Simulation summary

crystal	case	functional	remark	result
InGaZnO4 in the amorphous state	reaction Zn-O + HF → Zn-F + H-O of one molecule with one Zn-O bond, at one 1.99 Å bond picked as typical, with the attacked Zn bonded to 4 O, and the leaving O to 3 Zn and 1 In at angles of 107°, 108° and 126° to the bond, in the product	r²SCAN+rVV10	a learned potential made the glass; other bonds change too; the molecule falls apart with no barrier	Bader charge of the attacked Zn 1.29 e; Bader charge of the leaving O -1.31 e; Bader charge of the molecule's F -0.81 e; Bader charge of the transferred H 0.63 e
CH3N(CH2)CHO* fragmentation step giving CH3NCHO* + CH2* on an Cu(111) slab	-	RPBE//rev-vdW-DF2	-	activation barrier from the adsorbed reactant 1.40 eV